First-principles data

Compound & Space group & Theory & Result \\
\hline
trigonal Ga$_2$SbAs$_3$ & P3m1, no. 156 & r2SCAN+rVV10 & volume 24 Å³ per atom \\
monoclinic LaAg$_5$In$_2$ & C2/m, no. 12 & r2SCAN & total magnetic moment per atom 0.0 μB/atom \\
monoclinic BiGa$_2$O$_5$ & Pc, no. 7 & HSE06+D3 & calculated minimum vertical gap between the valence and conduction bands 1.14 eV; mass per unit volume 8.10 g cm⁻³ \\
tetragonal Ni$_{11}$Sb & P4/nmm, no. 129 & r2SCAN & mass per unit volume 8.76 g cm⁻³; decomposition energy (negative if stable) 47 meV per atom; cohesive energy 4.47 eV/atom; total DOS at the Fermi energy 1.13 per eV per atom \\